Calculations on 3C-SiC (space group F-43m) with DFT-HSE06 yield a theoretical direct gap Eg,dir of 5.747 eV. When it is measured, the smallest direct gap is 6.0 eV (3C, 298 K).
Calculations on a (100) slab of rutile SnO2 (space group P42/mnm, no. 136) (9.6 Å slab) with HSE06@PBE yield a theoretical direct gap Eg,dir of 2.981 eV. As measured, bulk SnO2 (P42/mnm) has a band gap of 3.64 eV.
With DFT-r2SCAN, we obtain for a (100) slab of LaAgOS (space group P4/nmm, no. 129) (12.3 Å slab) a theoretical direct gap Eg,dir of 1.454 eV.
Calculations on a 2D form of 3R-MoS2 (2-layer slab) with optB86b-vdW yield a theoretical direct gap Eg,dir of 1.705 eV.